DFT results

r²SCAN run on MgZnO₂ in Pmc2₁, orthorhombic, Nb substituting for Mg, alloy with an ordered atomic arrangement finished: QTAIM charge of the Nb atom with the defect in the +3 charge state = 2.73 e, QTAIM charge of the Nb atom with the defect in the +2 charge state = 2.36 e, QTAIM charge of the Nb atom with the defect in the +1 charge state = 2.26 e
r²SCAN run on rhombohedral barium titanate, Nb substituting for Ba finished: QTAIM charge of the Nb atom with the defect in the +3 charge state = 2.77 e, QTAIM charge of the Nb atom with the defect in the +2 charge state = 2.38 e
r²SCAN run on ScAl₇N₈ in Cm, monoclinic, Nb substituting for Al, ordered-alloy cell, site 2a, N coordination number 4, mean interatomic distance to these N atoms 1.91 Å finished: QTAIM charge of the Nb atom with the defect in the +2 charge state = 2.41 e, QTAIM charge of the Nb atom with the defect in the +1 charge state = 2.08 e, QTAIM charge of the Nb atom with the defect in the 0 charge state = 1.74 e, QTAIM charge of the Nb atom with the defect in the -1 charge state = 1.41 e, QTAIM charge of the Nb atom with the defect in the -2 charge state = 1.03 e